Calculated properties

| crystal | system | theory | remark | result |
|---|---|---|---|---|
| amorphous SiO2 with 4.1 × 10¹⁴ F atoms/cm² | reaction HfCp(NMe2)3 → Hf(C5H5)(NMe2)2* + NMe2* (opening one of the surface's Si-O bonds; HfCp(NMe2)3 = (cyclopentadienyl)tris(dimethylamido)hafnium), 1.45 nm² surface unit cell, gas-phase pressure of 10 Pa | transition-state theory on optB88-vdW//r2SCAN+rVV10 | r2SCAN+rVV10 missed its lab check on sticking probabilities; one patch of a glass that a learned potential made; the product can fall back, so it assumes a further step that takes 1 s; the slab has a lower form; with estimated vibrations | log10 of the net rate per site in s⁻¹, ignoring competing reactions (150 °C) 2.3; log10 of the net rate per site in s⁻¹, ignoring competing reactions (250 °C) -1.6; log10 of the net rate per site in s⁻¹, ignoring competing reactions (350 °C) -4.3; log10 of the net rate per site in s⁻¹, ignoring competing reactions (450 °C) -6.2 |
| C11b MoSi2(110) / Si-terminated fluorite NiSi2(111) junction | stacking listed from the bottom, 3:4 coincidence supercell, up to 1.5% strain, close-packed rows aligned | DFT-r2SCAN | this method missed its lab check; an idealized interface; a lower structure may exist | work of adhesion (between the lower MoSi2 and the upper NiSi2) 2.10 J/m² |
| C at the Ru(0001)/Ti(0001) coincidence interface | areal solute density 1/1.01 nm⁻², commensurate 16:13 surface cells, θ = 13.9°, ε(Ti) = 2.2%, 2.2% | DFT-r2SCAN | not checked against measurements; an idealized interface, with no sites tried inside the Ti; a lower, rearranged form isn't counted | segregation energy from an interstitial site in bulk Ru (negative if bound) (most stable site) -2.14 eV |
| AlN(0001), with NH2 on three in four of the top Al atoms and NH3 on the rest, carrying the product of Ru(tmm)(CO)3 → Ru(tmm)(CO)2* + CO | reaction Ru(tmm)(CO)2* + H2 → RuH(CO)2(tmm·H)* (and then RuC6H8O2 leaves to the gas), 1.00 nm² surface unit cell, gas-phase pressure of 10 Pa | transition-state theory on HSE06-D3(BJ)//r2SCAN+rVV10 | not checked against measurements; the polar slab has an unscreened field; the precursor's own reaction is doubtful; the saddle may be that of another motion | log10 of the rate constant of the reaction from the adsorbed state in s⁻¹ (250 °C) 3.2 |
| aqueous cleavage of the Si-Si bond of SiH(OSiH3)(SiH3)-SiH3 (a cluster model of silicon's native oxide) by water | neat H₂O, associative path, 3 added explicit H₂O | LC-ωPBE-D3(BJ)/SMD//B3LYP-D4 | this method missed its lab check; the change with temperature is unreliable | log10 of the Eyring rate per bond in s⁻¹ (80 °C, in pure water) -6.2; log10 of the Eyring rate per bond in s⁻¹ (160 °C, in pure water) -4.2 |
| amorphous InZnO_x (In/Zn = 1/1) | O atom (bonded to 1 In and 3 Zn; 3.76 Å from the defect) at interstitial H (charge -1; as H on metal; nearest metals In at 1.8 Å, Zn at 1.9 Å, In at 2.5 Å, In at 2.8 Å and Zn at 2.8 Å) | DFT-r2SCAN | not checked against measurements; a learned potential made the glass; usually not the lowest form at this charge; without the cell's charged background, about 0.2 eV higher per unit of positive charge; with the core hole its sign may differ | initial-state O 1s binding-energy shift (relative to its element's mean in the defect-free film) -0.23 eV; initial-state O 1s binding-energy shift (relative to the same atom without the defect) -0.40 eV |
| corundum (alumina) | C at an interstitial site, N↑ − N↓ equivalent to 0 μB at q = +4 and 1 μB at q = +3, higher-lying local minimum at q = +4 | DFT-r2SCAN | the same atoms are lower as another defect; an unsure charge correction; such values missed their lab check | relaxation energy (charge +4, from the geometry of charge +3) 1.83 eV; Huang Rhys factor (charge +4, from the geometry of charge +3) 25; effective phonon energy (charge +4, along the +4/+3 configuration coordinate) 67 meV; relaxation energy (charge +3, from the geometry of charge +4) 2.32 eV; Huang Rhys factor (charge +3, from the geometry of charge +4) 29; effective phonon energy (charge +3, along the +4/+3 configuration coordinate) 76 meV |
| SiCl3N(CH3)2* → SiCl2N(CH3)2* + Cl* on the Si-terminated NiSi2(111) surface | - | r2SCAN+rVV10//rev-vdW-DF2 | the same calculation in rev-vdW-DF2 missed its lab check | activation barrier from the adsorbed reactant 0.84 eV; energy of the transition state relative to the gas-phase reactant 0.21 eV |
| tetragonal (P42/nmc) Hf0.5Zr0.5O2 with Sr on 3.12% of the cation sites and compensating vacancies on 1.56% of the O sites | clamped to the polar phase's (111) plane at -1% biaxial strain, in its own lowest orientation, one quasi-random Zr16Hf15SrO63 cell | r2SCAN+rVV10 | this method missed its lab check; the tetragonal cell is distorted, and is tetragonal only on average | mean static permittivity (at fixed strain) 32.2; static permittivity normal to the film (at fixed strain, with its fourfold axis at about 55° to the film's normal) 30.1; lowest principal static permittivity (at fixed strain) 23.7; middle principal static permittivity (at fixed strain) 32.6; highest principal static permittivity (at fixed strain) 40.3 |
| thermal ALD of RuSi on Ru/Si-terminated CsCl-type RuSi(110) from Ru(tmm)(CO)3, then Si3H8 | doses: 10 Pa for 2 s then 100 Pa for 10 s, with 5 s purges, tmm: trimethylenemethane | a mean-field microkinetic model on optB88-vdW//rev-vdW-DF2 (worse than guessing on published processes) | this model missed its lab check; the model has no sink for the precursor's carbon, so any that stays limits growth; no growth of RuSi, with solid SiC favoured; that may be false, as this functional puts deposition too far uphill; not yet steady | net Ru growth per cycle (300 °C) 0.00 atoms/nm²; net Si growth per cycle (300 °C) 0.0063 atoms/nm²; net Ru growth per cycle (400 °C) 0.00 atoms/nm²; net Si growth per cycle (400 °C) 0.0074 atoms/nm² |
| surface-bound SiH3 on (10-11)-oriented hexagonal MoSi2 with silicon termination | - | RPBE//rev-vdW-DF2 | the same calculation in rev-vdW-DF2 missed its lab check; some starts fell apart, so it may be short-lived | formation energy (against SiH4(g) and H2(g)) -0.27 eV |
| ZnF2* dissociation to ZnF* + F* at the (110) surface of tungsten | - | optB88-vdW//rev-vdW-DF2 | the same calculation in rev-vdW-DF2 missed its lab check; no saddle, as the path falls straight to the products | energy of the proposed path's top relative to the gas-phase reactant -2.73 eV |